According to r2SCAN+rVV10, a parallel bilayer of H-MoTe2 with its upper layer shifted 5/12 of the cell's long diagonal from AbA AbA stacking (under a vertical pressure of 4 GPa, sites lettered from the bottom, anions in capitals, AbA BcB is at 1/3) (remark: not checked against measurements) has a relative enthalpy ΔH with respect to AbA BcB stacking of 29.19 meV per unit cell, a spacing of the atomic planes bounding the van der Waals gap of 3.202 Å and an electrostatic potential step Δφ across the slab (vacuum above minus below) of -69.0 mV.
At the HSE06-D3(BJ) on r2SCAN+rVV10 geometries level, a MoSe2 bilayer in the fully eclipsed AA configuration (AbA AbA) (layers pressed together at 4 GPa, registry given from bottom to top, anions as capital letters) (remark: not checked against measurements; sensitive to the layer spacing, which this method didn't relax) shows a relative enthalpy ΔH with respect to AbA BcB stacking of 289.54 meV per unit cell.
At the r2SCAN+rVV10 level, a parallel bilayer of WS2 midway between AbA BcB and AbA CaC stacking (under a vertical pressure of 8 GPa, sites lettered from the bottom, anions in capitals) (remark: not checked against measurements) shows a relative enthalpy ΔH with respect to AbA BcB stacking of 54.44 meV per unit cell and a spacing of the atomic planes bounding the van der Waals gap of 2.715 Å.